- Ca₂Rh₄ZnGa₃(101) surface in P-4m2, #115, terminated by half a layer of Ca over RhZn: r²SCAN work function 3.40 eV
- Sr3Al2Si2 in Immm, (011) surface, ending in half a plane of Sr over Sr and Si: r²SCAN work function 2.65 eV
- Mg₃Au(10-10) surface in P-3c1, #165, terminated by Mg over MgAu: r²SCAN work function 3.91 eV
- NiAs-type niobium(II) sulfide(10-11) surface in P6₃/mmc, #194, terminated by Nb over S: r²SCAN work function 3.54 eV
- CrB-type YSi in Cmcm, (010) surface, ending in Y over Si: r²SCAN work function 2.32 eV
- V6O13 in C2/m, (100) surface, ending in half a plane of O over O and V: r²SCAN work function 5.57 eV
- tau-boride Nb₂Co₂₁B₆(100) surface, terminated by 4 Co over 4 Co and B: r²SCAN work function 4.65 eV
- Mn2Fe3Ga3 in Pmmm, (010) surface, ending in Fe2Ga2 over Mn2FeGa: r²SCAN work function 4.48 eV
- Sc₂FeRh₅B₂(110) surface in P4/mbm, #127, terminated by ScRh₂ over B: r²SCAN work function 4.32 eV
- V2PdPt3 in Pmm2, (010) surface, ending in VPt2 over VPdPt: r²SCAN work function 4.70 eV
- A15 vanadium-gallium(100) surface, terminated by half a layer of V over V₂Ga: r²SCAN work function 3.93 eV
- CaLaMgZn(100) surface in P4mm, #99, terminated by half a layer of MgZn over CaLa: r²SCAN work function 3.25 eV